| crystal | space group | method | formation enthalpy [eV per atom] |
|---|---|---|---|
| K3RbF8 | Immm | PET-MAD-S 1.6 (machine-learned potential) | -1.86 |